Task: estimate the DFT-HSE06 result for an O vacancy near the interface of SiO2 on 4H-SiC(1-100) (1.2 Å into the amorphous SiO2 from interface 2, at a site bonded to 2 Si) (remark: one site in one model; this method missed its lab check).
Answer: thermodynamic transition level ε(+2/0) relative to the 4H-SiC valence band maximum 0.14 eV, depth of the +2/0 charge transition level below the conduction band edge of 4H-SiC 2.99 eV, (+2/0) charge transition level above the VBM of amorphous SiO$_{2}$ 2.61 eV and depth of the (+2/0) defect level below the conduction band edge of amorphous SiO$_{2}$ 4.86 eV